hexagonal Nb<sub>3</sub>Te<sub>4</sub> (No. 176)
functional: r2SCAN+rVV10
ρ: 7.20 g/cm³
energy relative to the most stable decomposition products: -33 meV atom⁻¹
E<sub>coh</sub>: 4.89 eV/atom
DOS at E<sub>F</sub>: 0.48 per eV per atom

monoclinic FeNi<sub>2</sub>P<sub>2</sub> (No. 12)
functional: r²SCAN
ρ: 6.40 g/cm³
energy relative to the most stable decomposition products: 293 meV atom⁻¹
E<sub>coh</sub>: 4.35 eV/atom
DOS at E<sub>F</sub>: 0.39 per eV per atom

rhombohedral Na<sub>2</sub>PtP (No. 160)
functional: r²SCAN
ρ: 5.93 g/cm³
energy relative to the most stable decomposition products: 86 meV atom⁻¹
DOS at E<sub>F</sub>: 0.32 per eV per atom

cubic ScTc<sub>3</sub>C (No. 221)
functional: r2SCAN+rVV10
ρ: 8.35 g/cm³
energy relative to the most stable decomposition products: 215 meV atom⁻¹
E<sub>coh</sub>: 6.47 eV/atom
DOS at E<sub>F</sub>: 0.64 per eV per atom

tetragonal CaTc<sub>2</sub>Si<sub>2</sub> (No. 139)
functional: GGA-PBEsol
ρ: 5.72 g/cm³
DOS at E<sub>F</sub>: 0.70 per eV per atom

orthorhombic ZrNb<sub>3</sub> (No. 63)
functional: r²SCAN
ρ: 8.03 g/cm³
energy relative to the most stable decomposition products: 78 meV atom⁻¹
E<sub>coh</sub>: 6.17 eV/atom
DOS at E<sub>F</sub>: 1.35 per eV per atom

anti-CdI2-type dititanium oxide
functional: r2SCAN+rVV10
ρ: 5.14 g/cm³
E<sub>coh</sub>: 6.25 eV/atom
DOS at E<sub>F</sub>: 0.31 per eV per atom
lab value: density 5 g/cm³ (hexagonal, X-ray density)

SrS3 (P-421m)
functional: r2SCAN+rVV10
ρ: 3.46 g/cm³
energy relative to the most stable decomposition products: 12 meV atom⁻¹
E<sub>coh</sub>: 4.03 eV/atom

monoclinic HfTiO<sub>4</sub> (hafnium titanate) (No. 13)
functional: r²SCAN
ρ: 7.68 g/cm³
E<sub>coh</sub>: 7.28 eV/atom
lab value: HfTiO4 (Pbcn): density 7.21 g/cm³

monoclinic RbLiSiO<sub>3</sub> (No. 9)
functional: r²SCAN
ρ: 3.39 g/cm³
energy relative to the most stable decomposition products: 24 meV atom⁻¹
E<sub>coh</sub>: 5.18 eV/atom

trigonal NiAuCrS<sub>3</sub> (No. 156)
functional: r²SCAN
ρ: 6.41 g/cm³
energy relative to the most stable decomposition products: 33 meV atom⁻¹
E<sub>coh</sub>: 4.04 eV/atom

RaCaRh2H6 (P4/mmm)
functional: r²SCAN
ρ: 7.10 g/cm³
E<sub>coh</sub>: 3.35 eV/atom
DOS at E<sub>F</sub>: 0.187 per eV per atom

orthorhombic SeO<sub>2</sub> (selenium(IV) oxide) (No. 19)
functional: r2SCAN+rVV10
ρ: 4.29 g/cm³
E<sub>coh</sub>: 3.53 eV/atom
lab value: SeO2 (downeyite, P42/mbc): density 4.161 g/cm³ (X-ray)

GaSe (C2/m)
functional: r2SCAN+rVV10
ρ: 4.80 g/cm³
energy relative to the most stable decomposition products: 84 meV atom⁻¹
E<sub>coh</sub>: 3.45 eV/atom
lab value: GaSe (hexagonal, layered): density 5.03 g/cm³

hexagonal CaCuAs (No. 194)
functional: r²SCAN
ρ: 4.99 g/cm³
energy relative to the most stable decomposition products: -87 meV atom⁻¹
E<sub>coh</sub>: 3.90 eV/atom

tetragonal La<sub>3</sub>Th (No. 123)
functional: r²SCAN
ρ: 7.57 g/cm³
E<sub>coh</sub>: 4.42 eV/atom
DOS at E<sub>F</sub>: 1.417 per eV per atom

trigonal LiLaCu<sub>2</sub>P<sub>2</sub> (No. 164)
functional: r²SCAN
ρ: 5.73 g/cm³
energy relative to the most stable decomposition products: -53 meV atom⁻¹
E<sub>coh</sub>: 4.26 eV/atom
DOS at E<sub>F</sub>: 0.05 per eV per atom

tetragonal CaPtP (No. 109)
functional: r²SCAN
ρ: 7.55 g/cm³
energy relative to the most stable decomposition products: 16 meV atom⁻¹
E<sub>coh</sub>: 4.99 eV/atom
DOS at E<sub>F</sub>: 0.31 per eV per atom

hexagonal CsCa(CO<sub>3</sub>)F (No. 187)
functional: r²SCAN
ρ: 3.70 g/cm³
energy relative to the most stable decomposition products: 64 meV atom⁻¹
E<sub>coh</sub>: 5.38 eV/atom

NaW2O6 (Fm-3m)
functional: r²SCAN
ρ: 7.18 g/cm³
energy relative to the most stable decomposition products: 2 meV atom⁻¹
E<sub>coh</sub>: 6.12 eV/atom
DOS at E<sub>F</sub>: 0.15 per eV per atom

ε1-Cu3Ge (Pmmn)
functional: GGA-PBE
ρ: 8.48 g/cm³
energy relative to the most stable decomposition products: -3 meV atom⁻¹
E<sub>coh</sub>: 3.58 eV/atom
DOS at E<sub>F</sub>: 0.28 per eV per atom

tetragonal Ca<sub>3</sub>Cu<sub>2</sub>N<sub>3</sub> (No. 139)
functional: GGA-PBE
ρ: 3.84 g/cm³
energy relative to the most stable decomposition products: 11 meV atom⁻¹
E<sub>coh</sub>: 4.12 eV/atom
DOS at E<sub>F</sub>: 0.56 per eV per atom

rhombohedral Rb<sub>2</sub>(N<sub>3</sub>)Br (No. 166)
functional: r²SCAN
ρ: 2.72 g/cm³
energy relative to the most stable decomposition products: 26 meV atom⁻¹
E<sub>coh</sub>: 3.62 eV/atom

rhombohedral Mg<sub>2</sub>ScTaO<sub>6</sub> (No. 155)
functional: r2SCAN+rVV10
ρ: 5.56 g/cm³
energy relative to the most stable decomposition products: 53 meV atom⁻¹
E<sub>coh</sub>: 6.61 eV/atom

tetragonal LiScMg<sub>2</sub>Sn<sub>2</sub> (No. 115)
functional: r²SCAN
ρ: 3.65 g/cm³
energy relative to the most stable decomposition products: 40 meV atom⁻¹
E<sub>coh</sub>: 3.00 eV/atom

antiperovskite Mg<sub>3</sub>SbN
functional: r²SCAN
ρ: 4.21 g/cm³

orthorhombic CaPdCd<sub>2</sub> (No. 63)
functional: r²SCAN
ρ: 6.94 g/cm³
energy relative to the most stable decomposition products: -20 meV atom⁻¹
E<sub>coh</sub>: 2.61 eV/atom
DOS at E<sub>F</sub>: 0.50 per eV per atom

CaIn2Te (I4/mmm)
functional: GGA-PBEsol
ρ: 5.95 g/cm³
DOS at E<sub>F</sub>: 0.37 per eV per atom

monoclinic Mg<sub>6</sub>V<sub>4</sub>As<sub>2</sub>O<sub>21</sub> (No. 12)
functional: r²SCAN
ρ: 3.51 g/cm³
energy relative to the most stable decomposition products: 10 meV atom⁻¹
E<sub>coh</sub>: 5.39 eV/atom

cubic SrBi<sub>3</sub> (No. 221)
functional: r²SCAN
ρ: 9.20 g/cm³
energy relative to the most stable decomposition products: 55 meV atom⁻¹
E<sub>coh</sub>: 2.64 eV/atom
DOS at E<sub>F</sub>: 0.44 per eV per atom

cubic PaNi<sub>5</sub> (No. 216)
functional: r²SCAN
ρ: 11.23 g/cm³
E<sub>coh</sub>: 5.28 eV/atom
DOS at E<sub>F</sub>: 0.828 per eV per atom

CdI2-type germanium diiodide
functional: r2SCAN+rVV10
ρ: 5.09 g/cm³
energy relative to the most stable decomposition products: -42 meV atom⁻¹
E<sub>coh</sub>: 2.63 eV/atom
lab value: cohesive energy 2.31 eV per atom (heats of formation)